Calculated properties

According to B3LYP-D4/C-PCM, the second transition state in the aqueous cleavage of the Si-C bond of Si(OH)3-CH3 (a cluster model of a low-k organosilicate) by OH⁻ (6 further explicit waters, etchant at 1 mol/L, associative path; at this point: Si-C breaks and H transfer) has a Si-C distance (bond to the leaving group) of 2.733 Å and a magnitude of the imaginary frequency of 387 cm-1.

At the ωB97X-D3(BJ) level, the transition state of the gas-phase ligand exchange GaH(CH3)2 + SiH4 → GaH2(CH3) + SiH3CH3 (singlet path) shows a Si-C distance (forming bond) of 2.26 Å and a Si-C Mayer bond order (forming bond) of 0.56.

At the B3LYP-D4/C-PCM level, the first transition state in the aqueous cleavage of the Si-C bond of Si(OH)3-CH3 (a cluster model of a low-k organosilicate) by F⁻ (4 further explicit waters, etchant at 1 mol/L, associative path; at this point: Si-F forms) shows a Si-C distance (bond to the leaving group) of 1.856 Å, a magnitude of the imaginary frequency of 160 cm-1, a Si-F distance (forming bond) of 2.275 Å and an angle between the forming bond and the bond to the leaving group of 85 degrees.

At the ωB97X-D3(BJ) level, an intermediate of the gas-phase reaction Ru(C2H5)Cp(CO)2 + Si(OH)3(Si(OH)3) → Ru(Si(OH)3)(C2H5)(CO)2 + Si(OH)3(cyclo[CHCHCHCHCH]) (singlet, whose only reacting bonds are the old Ru-C and the new Ru-Si; second reactant: a molecular model of an oxygen vacancy, which is an Si-Si bond; surface modeled: silica) shows a Si-C distance (bond that the reaction forms) of 2.98 Å and a Si-C Mayer bond order (bond that the reaction forms) of 0.05.